Calculated properties

Ag1 Li3 Lu4 Se8 (P-3m1) by DFT (PBEsol) → VRH shear modulus G 29.19 GPa, E_Hill 73.66 GPa, elastic stiffness c11 106.2 GPa, elastic stiffness c12 35.74 GPa, elastic stiffness c13 22.68 GPa
B2 Fe5 Hf1 (Immm) by PET-OMat-S (machine-learned potential) → VRH shear modulus G 89.28 GPa, E_Hill 230.7 GPa, ν_VRH 0.292, isotropic aggregate V_P 5.771 km/s, aggregate shear-wave velocity V_S 3.128 km/s, θ_D from elastic constants 468.6 K
HfTi2Zn2Al2 (Cm), Cm order with 70% unlike pairs by SevenNet-0 (machine-learned potential) → VRH shear modulus G 26.22 GPa, E_Hill 72.65 GPa, maximum zone-centre phonon frequency ω_max of the modelled cell 284.8 1/cm, total energy with respect to the Cmmm-ordered phase -6.671 meV atom⁻¹, ν_VRH 0.385, isotropic aggregate V_P 4.610 km/s
Mo1 Pt8 V1 (P4/m) by SevenNet-0 (machine-learned potential) → VRH shear modulus G 53.71 GPa, E_Hill 150.7 GPa, elastic stiffness c11 305.2 GPa, elastic stiffness c12 225.3 GPa, elastic stiffness c13 242.4 GPa, elastic stiffness c33 301.0 GPa